{"formula": "Co3RuAl4", "sg": "Im-3m", "xc": "MS-B86bl", "energy of formation [eV/atom]": -0.7}
{"formula": "MnAl2Ge", "sg": "P63/mmc", "xc": "MACE-MPA-0 (machine-learned potential)", "energy of formation [eV/atom]": -0.2}
{"formula": "cadmium metasilicate", "sg": "Pmma, no. 51", "experiment": "CdSiO3 (phase not stated): formation enthalpy = -283.9 kcal/mol (298 K)", "xc": "SOGGA", "remark": "doubtful: it includes the strain energy of another functional's geometry", "energy of formation [eV/atom]": -2.0}
{"formula": "SrAgGe₃", "sg": "I4mm, no. 107", "xc": "DFT-HSE06", "energy of formation [eV/atom]": -0.3}